Crystal  Symmetry  Functional  Remark  Result
cubic AuPdRb2F6  Fm-3m  PBEsol+SOC  -  computed bandgap 0.00 eV
F  Cmce  rVV10  doubtful: it relaxed to a cell whose proportions differ from the given one's by over 8%; without LO-TO splitting  highest phonon wavenumber at q = 0 (without LO–TO splitting) 875 cm^-1
Zr6ScGa2N3  C2/m  MACE-MPA-0 (machine-learned potential)  -  cell volume per atom 16.8 Å^3/atom
cubic InAg7  Fm-3m  HSE06  -  D(E) averaged from about 0.2 eV below to about 0.2 eV above EF 0.162 states/eV per atom